Simulation summary

r2SCAN+rVV10 predicts that tetragonal Ba4As2O(001) on top of cubic SrO(100), lattice match 2 has a separation work of 0.524 J/m2, a shortest interatomic distance across the interface of 2.62 Å and an interface dipole of 0.820 eV.
r2SCAN+rVV10 predicts that Pm-3m TmMg(110) on Pmc21 AlInN2(100) [wurtzite (11-20)] (remark: this method failed a lab check: work of separation) has a separation work of 2.80 J/m2.
r2SCAN+rVV10 with HSE06 band edges gives palmierite-type Sr3V2O8(0001) on cubic Si(110), lattice match 3 a valence-band offset (Sr3V2O8 minus Si) of -0.778 eV and a conduction-band offset (Sr3V2O8 minus Si) of 3.34 eV.
r2SCAN+rVV10 gives cubic PdCu3(111) on top of apatite Ca5P3O12F(0001) (remark: this method failed a lab check: work of separation) a separation work of 0.570 J/m2.
r2SCAN+rVV10 with HSE06 band edges gives P-3m1 BaMg2P2(0001) on R-3m NiBr2(0001) a valence-band offset (BaMg2P2 minus NiBr2) of 2.06 eV and a conduction-band offset (BaMg2P2 minus NiBr2) of 0.534 eV.
r2SCAN+rVV10 gives R-3m Cs2O(0001) on P-3m1 HfSe2(0001) a separation work of 0.512 J/m2, a shortest interatomic distance across the interface of 3.48 Å and an interface dipole of -3.40 eV.
r2SCAN+rVV10 with HSE06 band edges predicts that monoclinic MnPS3(001) on orthorhombic MgSiN2(120) has a valence-band offset (MnPS3 minus MgSiN2) of 0.603 eV and a conduction-band offset (MnPS3 minus MgSiN2) of -2.00 eV.
HSE06+SOC predicts that Al0.0625Ga0.9375As/Al0.1875Ga0.8125As0.625P0.375 on Al0.0625Ga0.9375As(001) has a conduction-band offset (Al0.1875Ga0.8125As0.625P0.375 minus Al0.0625Ga0.9375As) of 0.257 eV, a valence-band offset (Al0.0625Ga0.9375As minus Al0.1875Ga0.8125As0.625P0.375) of 0.183 eV, a calculated band gap of Al0.0625Ga0.9375As of 1.38 eV and a calculated band gap of Al0.1875Ga0.8125As0.625P0.375 of 1.82 eV.